Simulation summary

bare AlSb(110), neutral N atom on Sb's site, 1.61 nm² cell by r2SCAN+rVV10 => Bader charge of the N atom in the top atomic layer -2.42 e, N Bader charge, second atomic layer -2.52 e, Bader charge of the N atom in the third atomic layer -2.48 e, net Bader charge of the nitrogen atom in the fourth atomic layer -2.48 e, sixth-layer N Bader charge -2.47 e